{"compound": "OH-terminated amorphous InGaZnO4 (6.9 OH nm⁻²)", "system": "band of the umbrella of CH3 bonded to Al (2 modes per cell) at the reacting site after the step O-H* + AlMe3 → O-AlMe2* + CH4, 1.2 nm² cell", "method": "rev-vdW-DF2", "remark": "such values missed their lab check in r2SCAN+rVV10; one small patch, and a learned potential made the glass; the product may have lower forms", "intensity-weighted band center in the harmonic approximation [cm⁻¹]": 1164}
{"compound": "OH-terminated α-cristobalite SiO2(101) with 4.9 single Si-OH groups per nm²", "system": "band of the symmetric C-H stretch of CH3 bonded to Al (2 modes per cell) at the reacting site after the step Hf-O-H* + AlMe3 → Hf-O-AlMe2* + CH4 (earlier: HfCl4 binds at O-H and loses Cl as HCl, then H2O replaces the grafted group's Cl with OH, releasing HCl (three times)), 1.6 nm² cell", "method": "PBEsol", "remark": "such values missed their lab check in r2SCAN+rVV10; the product may have lower forms", "intensity-weighted band center in the harmonic approximation [cm⁻¹]": 2929}
{"compound": "bare Ru(0001)", "system": "band of the scissor of CH2 bonded to three Ru (one mode per cell) at the reacting site after the step Me* → CH2* + H* (earlier: Me is adsorbed alone), 1.0 nm² cell", "method": "rev-vdW-DF2", "remark": "such values missed their lab check in r2SCAN+rVV10; the product may have lower forms", "band position (harmonic approximation) [cm⁻¹]": 1516}
{"compound": "otherwise H-covered Si(110)", "system": "band of the antisymmetric Ga-C stretch of CH3 bonded to Ga (one mode per cell) at the reacting site after the step Ga(CH3)3(g) → Ga(CH3)2* + CH3* (at two bonded surface atoms (bare Si and bare Si)), 1.3 nm² cell", "method": "r2SCAN+rVV10", "remark": "the product may have lower forms", "band position (harmonic approximation) [cm⁻¹]": 565, "ν̃_harm with H replaced by ²H [cm⁻¹]": 512}
{"compound": "amorphous Si3N4 at surface coverages of 4.3 nm⁻² for NH2 and 4.3 nm⁻² for NH", "system": "band of the antisymmetric N-H stretch of hydrogen-bonded NH2 bonded to Si (one mode per cell) at the reacting site before the step N-H* + Hf(NMe2)4 → N-Hf(NMe2)3* + HNMe2, 1.2 nm² cell", "method": "PBEsol", "remark": "such values missed their lab check in r2SCAN+rVV10; one small patch, and a learned potential made the glass", "band position (harmonic approximation) [cm⁻¹]": 3540}
{"compound": "bare Mo(110)", "system": "band of the up-and-down vibration of H bonded to three Mo (mixed with the in-plane vibration of H bonded to three Mo; the higher in wavenumber of 2 such; one mode per cell) at the reacting site after the step SiH3* → SiH2* + H* (earlier: SiH4 dissociates at its bond to H), 1.1 nm² cell", "method": "PBEsol", "remark": "such values missed their lab check in r2SCAN+rVV10; the product may have lower forms", "band position (harmonic approximation) [cm⁻¹]": 1189}